DFT results

CaLuSe2 in R-3m; DFT (r2SCAN); E_form -2.05 eV/atom